DFT results

According to r²SCAN+D4, a (0001) slab of β-silicon nitride (5.8 Å thick layer) has an EA of 3.55 eV. Measurements on Si3N4 (amorphous) find an electron affinity of 2.1 eV.